Calculated properties

Crystal	Symmetry	Case	Method	Remark	Substitution energy [eV]
Pt2SSe2Te	Pm	phosphorus-on-selenium substitution (site 1 of 2), 1/8 substitution	PBE	doubtful: it includes the strain energy of another functional's geometry	0.34
CsOs2O6	I41/amd	Sr substituting for Cs, 1 in 4	MACE-MPA-0 (machine-learned potential)	-	-1.56
TaW3Se4Te4	P3m1	Sb substituting for Te (site 2 of 4), 1 in 12	r2SCAN+rVV10	-	1.26
ZrSSe	P3m1	iodine-on-selenium substitution, 1/9 substitution	r2SCAN+D3(BJ)-ATM	-	0.31
hexagonal GeSb4Te7	-	bromine-on-tellurium substitution (site 3 of 4), 1/21 substitution	LDA	-	-0.44
V2SiN2S2	P-6m2	selenium-on-nitrogen substitution (3-fold site), (0001) biaxial strain ε∥ = -2.4% (ordered-cell indexing), 1 of 8 sublattice sites	PBEsol	doubtful: it includes the strain energy of another functional's geometry	8.03
Ba2Zr6BCl17	I4/m	Se substituting for Cl (site 4 of 4), 1 in 17	PBE	doubtful: it includes the strain energy of another functional's geometry	2.13
ordered AlSe0.5S0.5	P-6m2	carbon-on-aluminum substitution (next to 1 Al and 3 S), 1/16 substitution	PBE+D3(BJ)	-	5.15
ordered BeTe0.75Se0.25	P-43m	bismuth-on-tellurium substitution, 1/12 substitution	r2SCAN	-	2.59
Hf2SnSiO8	I-4m2	boron-on-silicon substitution, 1/4 substitution	PBEsol	doubtful: it includes the strain energy of another functional's geometry	3.69
HfSSe	P-6m2	chlorine-on-selenium substitution, 1/8 substitution	MACE-MPA-0 (machine-learned potential)	doubtful: it includes the strain energy of another functional's geometry	-0.96
Ba2SrSi6	P-1	potassium-on-barium substitution, 1/8 substitution	PET-MAD-S 1.6 (machine-learned potential)	-	1.07